Formula	Space group	Method	Remark	Result
Ba₃Yb₂O₅Te	No. 123	r2SCAN	-	average QTAIM atomic volume of Ba 25.1 Å³; average QTAIM atomic volume of Yb 13.0 Å³; average QTAIM atomic volume of O 15.5 Å³; average QTAIM atomic volume of Te 46.9 Å³
YNi2IrB	P4/mmm	r2SCAN	-	plasma frequency 3.74 eV; Fermi velocity v_F (rms) 4.98 ×10⁵ m/s; ρ·λ 18.7 ×10⁻¹⁶ Ω m²; ω_p,min 3.59 eV; ħω_p (max) 4.02 eV; ρλ product along the best axis 15.8 ×10⁻¹⁶ Ω m²
RbHCl	P21/c	r2SCAN+rVV10	-	CBM effective mass 0.93 m₀
Ti3Nb3Bi2	R32	r2SCAN	-	site-resolved magnetic moment (Ti) 0.37 Bohr magnetons
Ta₅Ga₂Sn	No. 69	r2SCAN	-	mean Bader effective charge Q_B of Ta 0.57 e; mean Bader effective charge Q_B of Ga -0.94 e; mean Bader effective charge Q_B of Sn -0.95 e
Ti2VCuN	P4/mmm	r2SCAN	-	average QTAIM atomic volume of Ti 10.6 Å³; average QTAIM atomic volume of V 12.1 Å³; average QTAIM atomic volume of Cu 20.6 Å³; average QTAIM atomic volume of N 10.8 Å³
RhAgZn4	C2/m	r2SCAN	-	reflectance dip wavelength 460 nm; reflectivity at the dip 50 %
Cu₆AsSe₂	No. 15	r2SCAN	-	D(E_F) 0.43 per eV per atom
BaMgIrGa₂	No. 123	r2SCAN	-	site-resolved magnetic moment (Ba) 0.08 Bohr magnetons; site-resolved magnetic moment (Ir) 0.11 Bohr magnetons
BaZnSn	No. 194	r2SCAN	-	lightness (L*) 67; redness (a*) 12; b* value -5; CIE 1976 a,b chroma 13
V₅Co₈	No. 166	r2SCAN	-	mean Bader effective charge Q_B of V 0.74 e; mean Bader effective charge Q_B of Co -0.46 e
MnIr₂Ga₈	No. 12	r2SCAN	metallic, and in good metals electrons carry most of the heat	K/G 1.94; longitudinal sound velocity v_L 4.26 km/s; sound velocity v_T (shear mode) 2.35 km/s; average sound velocity 2.62 km/s; Debye temperature (Θ_D) 299 K; minimum lattice contribution to the thermal conductivity 0.73 W m⁻¹ K⁻¹